DFT results

cubic Zr-Co compound ZrCo₅ [F4̄3m] (uniaxial strain ∥ [111]: -3.6%) was studied in LDA, where its density of states N(E) averaged over approximately E_F ± 0.2 eV equals 1.410 states/eV per atom, its spin polarization P close to the Fermi level equals -63.04 %, its highest spin magnetic moment among all atomic sites equals 1.621 μB, its magneto-crystalline anisotropy energy per atom (positive values indicate an easy axis) equals -0.049 meV atom⁻¹, its E_MCA/V (easy axis positive) equals -0.679 MJ/m³ and its orbital moment of the most magnetic element equals 0.070 μB.